Calculated properties

Compound  Space group  Functional  Volume [Å³/atom]
NaLuCo4O8  F-43m  DFT-PBEsol  10.2
Ti5WRu4  P4/mmm  MACE-MPA-0 (machine-learned potential)  14.8